DFT results

When Co1 Mo2 Nb2 S8 (space group Imm2) is calculated with r2SCAN+rVV10, the mass per unit volume is 4.87 g/cm3 and the cohesive energy per atom is 5.24 eV per atom.
We ran r²SCAN on Ba1 Sb2 V2 (space group Pnma) and found that its magnetic moment per atom is 1.20 Bohr magnetons per atom.